Simulation summary

[r²SCAN50] NaSr3RuO6 in R-3c, Mn substituting for Ru, 1 in 4 (remark: not the ground state; doubtful: the moment doesn't fit the electron count, so bands are partly filled on this k-mesh): calculated largest energy gap near the Fermi level = 4.900 eV, calculated HOMO-LUMO energy gap ΔEHL = 0.000 eV, M_tot per cell = 11.75 μ_B, highest spin magnetic moment among all atomic sites = 3.237 μ_B
[PET-MAD-S 1.6 (machine-learned potential)] A15 Nb3Au, As substituting for Nb, 1 out of 24: substitutional energy = -0.52 eV
[r²SCAN+D3(BJ)-ATM] Cs2TlRuF6 in #225, (110) slab, 9.8-Å-thick slab: highest spin magnetic moment among all atomic sites = 0.716 μ_B
[SG4] Ga2NbPO8 in #81: average electron effective mass = 1.62 m0
[DFT-HSE06] Be2HgZnTe4 in P3m1, (11-20) surface, 8.3 Å film: nearest-neighbor distance averaged over all atoms = 2.497 angstrom, film thickness measured between the outermost atomic centers = 7.581 angstrom, shortest interatomic distance = 2.346 angstrom
[TM] La4InCl5 in #12, neutral La vacancy (next to 4 Cl and 2 In), calculated in a cell of 30 atoms: density of states within about 0.4 eV of the Fermi energy = 0.485 states/eV per atom
[PBEsol+D3(BJ)] LuAlH4F2 in #139: average volume per atom = 13.8 Å³/atom
[HSEsol] TiV3C2P2 in #156, (11-20) slab, 6.1-Å-thick slab (remark: doubtful: it includes the strain energy of another functional's geometry): γ_surf = 2.95 J/m2
[rev-vdW-DF2] D022 niobium trialuminide in #139, (100) slab, 7.6-Å-thick slab: workfunction = 4.53 eV
[DFT-PBEsol] NbIr2Co in #123, Mn substituting for Co, 1 out of 8: density of states within about 0.4 eV of the Fermi energy = 0.648 states/eV per atom, spin polarisation near the Fermi level = -4.57 %, M_tot per cell = 1.431 μ_B, highest spin magnetic moment among all atomic sites = 1.636 μ_B
[HISS] MgCdSSe in #8, neutral Se vacancy (next to 3 Cd and 1 Mg), calculated in a cell of 36 atoms: calculated largest energy gap near the Fermi level = 2.883 eV, calculated HOMO-LUMO energy gap ΔEHL = 2.883 eV
[mBEEF] CrRh8 in #139, (110) slab, 11.3-Å-thick slab: density of states within about 0.2 eV of the Fermi energy = 1.162 states/eV per atom
[DD-RSH-CAM] SrSnF6 in #148, neutral F vacancy, calculated in a cell of 32 atoms (remark: doubtful): calculated largest energy gap near the Fermi level = 5.658 eV
[HISS] thorium mononitride (ThN), thin (001)-oriented layer, ≈13 Å thick, Th → Sc substitution at the outermost Th sites: calculated bandgap energy = 0.00 eV
[DFT-r2SCAN] CaPtAl4 in P21/m, Zn substituting for Al (4-fold site), 1 in 16: length of lattice vector a = 4.193 angstrom, unit-cell parameter b = 6.772 angstrom, c = 8.157 angstrom, mean dopant–neighbour distance over the 4 closest atoms = 2.630 angstrom, change in average atomic volume = -0.378 %
[HISS+SOC] WMoRhAl5 in #123, Cd substituting for Al (next to 6 Al, 2 Mo, 2 Rh and 2 W), 1 out of 20: density of states within about 0.4 eV of the Fermi energy = 0.459 states/eV per atom
[PET-OMat-S (machine-learned potential)] MoWCoNi2Si4 in #8: aggregate shear-wave velocity VS = 2.664 km s⁻¹, Debye temperature from elastic constants = 368.9 K
[LAK] zinc-blende germanium carbide: ΔE_mix vs. Fd-3m C and Fd-3m Ge = 374.0 meV per atom
[SG4] Au3Ag7In2 in #156: density of states within about 0.4 eV of the Fermi energy = 0.326 states/eV per atom
[DFT-HSE06] Ag2In2GeSe6 in #9, Al substituting for Ge, 1 out of 4: substitutional energy = -0.43 eV
[DFT (LDA)] Co4Se4Br3Cl in #1 (remark: doubtful: it includes the strain energy of another functional's geometry): energy of mixing ΔE_mix (reference states: CoSeBr and CoSeCl, both in space group C2/m) = 2.694 meV per atom
[HISS] CuCdAlTe3 in #8, (010) slab, 4.3-Å-thick slab: calculated direct gap Eg,dir = 2.909 eV
[DFT-HSE06] Ti6N2O in #162: density of states within about 0.4 eV of the Fermi energy = 0.440 states/eV per atom
[DFT-PBEsol] W3Mo3Al2 in Pmm2, V substituting for W (site 1 of 2), 1 in 12: density of states within about 0.4 eV of the Fermi energy = 0.409 states/eV per atom
[vdW-DF3-opt1] D024 TiPt3 (remark: doubtful: it includes the strain energy of another functional's geometry): formation enthalpy = -0.89 eV atom⁻¹
[Stillinger-Weber (force field)] Hg4Zn2Se3S3 in #8: average volume per atom = 24.7 Å³/atom
[DFT-r2SCAN] Ag5Cu3 in #25, In substituting for Ag (next to 7 Ag and 6 Cu), 1 out of 20: length of lattice vector a = 2.856 angstrom, unit-cell parameter b = 5.782 angstrom, c = 7.399 angstrom, mean dopant–neighbour distance over the 13 closest atoms = 2.842 angstrom, change in average atomic volume = 0.787 %
[r²SCAN+D3(BJ)] Zr4SnSe10 in #12, free-standing 2D crystal, number of layers: 1: formation enthalpy = -1.24 eV atom⁻¹
[DD-RSH-CAM] Li2Ba2SbBi in #187, As substituting for Bi, 1 out of 4: calculated largest energy gap near the Fermi level = 1.241 eV, calculated HOMO-LUMO energy gap ΔEHL = 1.241 eV
[DFT-PBEsol] Mg3ZnO4 in #6: theoretical density = 3.534 g cm⁻³, nearest-neighbor distance averaged over all atoms = 1.970 angstrom, length of lattice vector a = 5.608 angstrom, unit-cell parameter b = 3.254 angstrom, c = 10.58 angstrom, conventional-cell β = 100.0 deg
[DFT-r2SCAN] zinc gallate spinel, W substituting for Zn, 1 out of 4: substitutional energy = 6.10 eV
[PET-OMAD-S (machine-learned potential)] TiIn3 in I4/mmm: bulk modulus B0 = 82 GPa